Computed values

Crystal	Case	Functional	Remark	log10 k_fwd (s⁻¹) at 200 °C	log10 k_fwd (s⁻¹) at 300 °C	log10 k_fwd (s⁻¹) at 400 °C	log10(k_rev/s⁻¹) at 300 °C, per site at unit coverages
dissociation of adsorbed Rh(PF₃) into adsorbed Rh and adsorbed PF₃ on Al/Rh-terminated RhAl(110) precovered with 4.0 Al(CH₃)/nm²	cell cross-section 1.01 nm^2	harmonic transition-state theory on optB88-vdW//rev-vdW-DF2	the same calculation in rev-vdW-DF2 missed its lab check on clean surfaces' barriers	3.1	4.9	6.1	2.8